Q: What does mBEEF give for a neutral Ga vacancy (site 2 of 4) in Ga7Al3 (space group P-1) (30-atom cell)?
A: The density of states within about 0.4 eV of the Fermi level is 0.384 states/eV per atom.

Task: estimate the r²SCAN-L result for AuCu3 (space group P63/mmc).
Answer: density of states within about 0.4 eV of the Fermi level 0.322 states/eV per atom

Q: What does PBEsol give for Ir5Pd (space group P4/mmm)?
A: The density of states within about 0.4 eV of the Fermi level is 1.064 states/eV per atom.

Task: estimate the LDA result for ordered Sn0.1875Ge0.8125 (space group Cm).
Answer: density of states within about 0.4 eV of the Fermi level 0.125 states/eV per atom

Q: What does r2SCAN give for N incorporated on the C sublattice (site 6 of 8) in W3Si5C8 (space group Pm) (1 in 16) (remark: doubtful: the cells may differ in a second way, such as a distortion that only some of them made, so their differences needn't come from the stated change)?
A: The density of states within about 0.4 eV of the Fermi level is 0.253 states/eV per atom.

Q: What does r²SCAN+SOC give for In2AlN2As (space group P3m1)?
A: The density of states within about 0.4 eV of the Fermi level is 0.074 states/eV per atom.

Task: estimate the PBEsol result for Zn incorporated on the Co sublattice (next to 6 Co and 6 Ni) in Fe3Co2Ni5 (space group P3m1) (25% Zn).
Answer: density of states within about 0.4 eV of the Fermi level 1.279 states/eV per atom, spin polarisation near the Fermi level -26.44 %, net spin moment of the cell 24.13 μB and largest spin moment on one atom 2.389 μB

Task: estimate the r²SCAN+SOC result for In3SbSe2 (space group I4/mmm) (remark: doubtful).
Answer: density of states within about 0.4 eV of the Fermi level 0.275 states/eV per atom

Q: What does r²SCAN+D3(BJ) give for Ag7Cu (space group Fm-3m)?
A: The density of states within about 0.4 eV of the Fermi level is 0.256 states/eV per atom.

Q: What does HSE06 give for a neutral Zn antisite on the Pd site in YPd4Zn8 (space group C2/m) (26-atom cell)?
A: The density of states within about 0.4 eV of the Fermi level is 0.359 states/eV per atom.

Task: estimate the PBEsol result for ScHfZr2N (space group P2/m).
Answer: density of states within about 0.4 eV of the Fermi level 0.888 states/eV per atom

Q: What does PBEsol give for a neutral Y vacancy (site 1 of 2) in CaLaY2Ru (space group P4/mmm) (30-atom cell)?
A: The density of states within about 0.4 eV of the Fermi level is 1.008 states/eV per atom.

Q: What does PBEsol give for As incorporated on the O sublattice (site 5 of 5) in BaIrO3 (space group C2/c) (1 in 18)?
A: The density of states within about 0.4 eV of the Fermi level is 0.586 states/eV per atom.

Task: estimate the r2SCAN result for CrPt6Au (space group P4/mmm).
Answer: density of states within about 0.4 eV of the Fermi level 1.048 states/eV per atom, spin polarisation near the Fermi level 26.36 % and largest spin moment on one atom 2.933 μB

Task: estimate the r²SCAN+SOC result for a neutral Al antisite on the Ir site in RuIrNi2Al4 (space group R-3m) (32-atom cell).
Answer: density of states within about 0.4 eV of the Fermi level 0.446 states/eV per atom

Q: What does HSE06 give for Sr2Ag4Zn3In (space group P-4m2)?
A: The density of states within about 0.4 eV of the Fermi level is 0.401 states/eV per atom.